interfacial Ta at coincident Mo(110)/TiN(001), one solute atom per 0.84 nm², matched at 12:10 surface cells, rotated by 26.2°, TiN strained by -1.9% and -4.1%; PBEsol (remark: the same calculation in r2SCAN missed its lab check; an idealized interface, with no sites tried inside the TiN; the fracture surfaces are metastable); Rice-Wang strengthening energy per solute atom (positive = strengthening, negative = embrittling), solute remaining on the TiN surface 5.31 eV